Calculated properties

With PBEsol, we obtain for Cl diffusion along the Σ5 (210)[001] symmetric tilt grain boundary in fcc Rh (remark: the same calculation in r2SCAN missed its lab check) an Em of the substitutional Cl–Rh vacancy pair along [001] of 1.27 eV, an Em of the substitutional Cl–Rh vacancy pair along [1-20] of 1.97 eV, a migration energy of the Cl interstitial or interstitialcy along [001] of 0.47 eV and a migration energy of the Cl interstitial or interstitialcy along [1-20] of 1.25 eV.